Formula, Symmetry, Case, Theory, Result
ordered Hf0.5Ti0.5NiSi, "Cm, No. 8", -, GGA-PBEsol, V/N 15 Å^3/atom
FMoNaO3, "P21/m, No. 11", "(010) face, film thickness 7.4 Å", r²SCAN, nearest-neighbor distance averaged over all atoms 1.899 angstrom; slab thickness d between the centres of the outermost atoms 9.640 angstrom; minimum distance between any two atoms 1.708 angstrom
NaTl2CrCl6, P-3m1, "(11-20) surface, 6.9 Å film", r²SCAN, ionization potential 6.9 eV
BrCa3Cl2P, "P4/mmm, No. 123", -, LAK, direction-averaged hole mass m_h (harmonic mean) 0.516 m0; mixing energy relative to Ca3PBr3 and Ca3PCl3 in the Pm-3m structure 5.041 meV per atom
Rh2AsBi, P21/c, -, PET-OMat-S (machine-learned potential), bulk modulus K 111 GPa
ordered Ti3In0.5Ga0.5O, "Amm2, No. 38", -, GGA-PBEsol, "near-Fermi-level density of states (DOS, window half-width ≈ 0.4 eV) 0.669 states/eV per atom; mixing energy relative to Ti3GaO and Ti3InO in the Cmcm structure 9.797 meV per atom"
AgCr2S4, "I41/amd, No. 141", -, r²SCAN, "near-Fermi-level density of states (DOS, window half-width ≈ 0.4 eV) 0.382 states/eV per atom; spin polarisation in the vicinity of the Fermi level 61.42 %; maximum site-projected spin moment 2.844 μ_B"
Al4Co2CuNi, "Amm2, No. 38", -, HSE, "near-Fermi-level density of states (DOS, window half-width ≈ 0.4 eV) 0.283 states/eV per atom"